DFT results

With MS2, we obtain for Cs₂Y₂Hg₂Se₅S [Amm2] (remark: doubtful: it includes the strain energy of another functional's geometry) a formation energy per atom of -1.4 eV atom⁻¹.
Calculations on Cd₄Zn₂Te₃S₃ [C2] with WC (remark: doubtful: it includes the strain energy of another functional's geometry) yield a formation energy per atom of -0.5 eV atom⁻¹.
With PBE, we obtain for Pb4SnSeTe4 [Imm2] a mean atomic volume of 34 Å³ per atom.
Calculations on a neutral vacant bismuth site (Va_Bi) in Rb₂Mg₂SbBi [P4mm] (24-atom cell) with PBE yield a mean radial shift ⟨Δr⟩ of the defect's first neighbours (negative if inward) of -0.102 angstrom and a maximum change in position of a host atom of 0.111 angstrom.
Calculations on TiCoSi (100) [Pnma] (12.2 Å film) with PBE yield an average nearest-neighbour interatomic distance of 2.352 angstrom, a film thickness (nucleus to nucleus) of 12.04 angstrom and a minimum distance between any two atoms of 2.189 angstrom.
With PBEsol+D3(BJ), we obtain for Al₅As₃Sb₂ [Cm] a mean atomic volume of 25 Å³ per atom.
Calculations on a 2D sheet of Sn₃ZnO₄ [I4mm] (1 layer) with PBE0@PBE (remark: doubtful) yield an ionization potential (IP) of 6.3 eV.
Calculations on Nb₂TiC₃ (010) [Immm] (8.9 Å film) with PET-OMat-S (machine-learned potential) yield a γ_surf of 1.3 J/m2.
Calculations on Al substituting for Zr in Zr2GeSiO8 [P-4m2] (1 in 4) with r²SCAN yield a M_tot per cell of 1 μ_B and a maximum local spin moment of 0.172 μ_B.
With PBE, we obtain for B2 CoGa (110) [Pm3̄m] (10.2 Å film) an electronic density of states near the Fermi level (within about 0.2 eV) of 0.670 states/eV per atom.
With PBEsol, we obtain for Ir₃Rh (010) [C2/m] (5.4 Å film) a workfunction of 5.0 eV.
With PET-OMat-S (machine-learned potential), we obtain for Ni₂CuSn [Ama2] a formation energy per atom of -0.1 eV atom⁻¹.
Calculations on LiGaI₄ [P4̄m2] with PBE+D3(BJ) yield a unit-cell edge length a of 4.347 angstrom, a lattice parameter c of 10.74 angstrom, a theoretical density of 4.779 g cm⁻³, an average nearest-neighbour interatomic distance of 2.702 angstrom and an avg. distance from Ga to its 4 NNs of 2.689 angstrom.
With PBEsol, we obtain for a (0001) film of Mg3Au (about 8 Å thick, with In for the outermost Mg) an electronic density of states near the Fermi level (within about 0.2 eV) of 0.373 states/eV per atom.
Calculations on a neutral vacancy (Va_Hf) in hcp Hf (36-atom cell, from the pure elements) with PBE yield an E_f of 2.2 eV. In the lab, Hf (α (hcp), P63/mmc) shows a vacancy formation energy of 2.45 eV.
Calculations on Cu₂NiSn (001) [Cmcm] (4.3 Å film) with r²SCAN (remark: doubtful: it includes the strain energy of another functional's geometry) yield a γ_surf of 1.2 J/m2.
Calculations on a (112̄0) slab of SrPbCl₄ (about 8 Å thick ({110} on the underlying cubic axes), with Hg for the outermost Pb) with PBE0@PBE yield an electron affinity (EA) of 3.3 eV.
With PET-OMat-S (machine-learned potential), we obtain for a neutral tin self-interstitial (Snᵢ) in HgSnNP [P3m1] (36-atom cell, from the pure elements) an E_f of -0.5 eV.
With SevenNet-0 (machine-learned potential), we obtain for HfTa₂Nb₃N₆ [Cm] a mean atomic volume of 11 Å³ per atom.
Calculations on a neutral Si-on-Ge antisite in GeSi9 [R3m] (40-atom cell) with HSE06@PBE yield a calculated widest gap in the density of states around EF of 1.124 eV and a calculated occupied-unoccupied gap of 1.124 eV.
With PBE, we obtain for LiCuZr4Sb6 [I-42m] a calculated VBM–CBM gap of 0.0 eV.
Calculations on NiAl₃ (010) [C2/m] (8.3 Å film) with r²SCAN yield a calculated VBM–CBM gap of 0.0 eV. Experiment gives bulk NiAl3 (Pnma) a band gap of 0 eV (metallic, no gap).
Calculations on a neutral aluminum-on-arsenic antisite defect (Al_As) (next to 4 Al) in GaAl₃As₄ [Amm2] (32-atom cell, from the pure elements) with PBE (remark: doubtful: it includes the strain energy of another functional's geometry) yield an E_f of 3.7 eV.
With r²SCAN, we obtain for lithium incorporated on the copper sublattice (Li_Cu) in L12-ordered Au₃Cu (1 in 8) a substitutional energy of -1.4 eV.